First-principles data

compound	symmetry	case	functional	mean distance to the closest neighbouring atom [angstrom]	extent of the slab's atomic coordinates along the surface normal [angstrom]	shortest interatomic distance d_min [angstrom]
rhombohedral ordered SnSe0.5Te0.5	R-3m	(11-20) face, film thickness 8.7 Å	DFT (PBEsol)	2.823	6.644	2.772